Calculations on Pt9GaSn2 (space group P4/mmm) with r2SCAN yield a plasma frequency of 2.34 eV, a rms Fermi velocity of 2.85 ×10⁵ m/s, a resistivity times mean free path of 27.7 ×10⁻¹⁶ Ω m², a lowest plasma frequency of 2.12 eV, a highest plasma frequency of 2.45 eV and a resistivity times mean free path along best axis of 25.8 ×10⁻¹⁶ Ω m².